Calculated properties

CsRb2SbCl6 (space group R3) / r2SCAN+rVV10 / average QTAIM atomic volume of Cs 38.0 Å³ / average QTAIM atomic volume of Rb 28.8 Å³ / average QTAIM atomic volume of Sb 19.1 Å³ / average QTAIM atomic volume of Cl 36.7 Å³
MgTi4S8 (space group R-3m) / r²SCAN / average QTAIM atomic volume of Mg 5.3 Å³ / average QTAIM atomic volume of Ti 9.1 Å³ / average QTAIM atomic volume of S 25.5 Å³
PbB2Br8 (space group C2/c) / r2SCAN+rVV10 / average QTAIM atomic volume of Pb 24.2 Å³ / average QTAIM atomic volume of B 4.5 Å³ / average QTAIM atomic volume of Br 35.9 Å³
Rh4Pt2Sn2B (space group I4/mmm) / r²SCAN / average QTAIM atomic volume of Rh 15.4 Å³ / average QTAIM atomic volume of Pt 17.8 Å³ / average QTAIM atomic volume of Sn 14.9 Å³ / average QTAIM atomic volume of B 5.2 Å³